Calculations on Ge2S5Sb2 (space group P-3m1) with r2SCAN + SOC (remark: The undoped crystal's own electrons and holes change the coefficient by 10 μV/K or more up to 10²⁰ per cm³ at 300 K, up to 10²⁰ at 600 K and up to 10²¹ at 900 K, and the second set's often at heavier doping and lower temperature too. Those values, of which some even have their sign reversed, hang on the overlap, and on giving electrons and holes the same relaxation time. r2SCAN can close a real gap. HSE06 gives these bands a gap of 0.07 eV) yield an electrical conductivity per relaxation time σ/τ of the undoped material at room temperature of 9.1 ×10¹⁸ per Ω m s, an electrical conductivity per relaxation time σ/τ of the undoped material at 600 K of 13 ×10¹⁸ per Ω m s and an electrical conductivity per relaxation time σ/τ of the undoped material at 900 K of 17 ×10¹⁸ per Ω m s.

Calculations on p-type carriers in GeSe3TeZr (space group Cmc21) with r2SCAN + SOC (remark: The undoped crystal's own electrons and holes change the coefficient by 10 μV/K or more up to 10¹⁸ per cm³ at 600 K and up to 10¹⁹ at 900 K, and the second set's often at heavier doping and lower temperature too. Those values hang on the gap, and on giving electrons and holes the same relaxation time. r2SCAN usually makes a gap too narrow. HSE06 gives these bands a gap of 0.86 eV) yield a S at carrier concentration 1e+18 cm⁻³ and T = 300 K of 419 uV/K, a S at carrier concentration 1e+19 cm⁻³ and T = 300 K of 228 uV/K, a S at carrier concentration 1e+20 cm⁻³ and T = 300 K of 78 uV/K and a S at carrier concentration 1e+21 cm⁻³ and T = 300 K of 16 uV/K.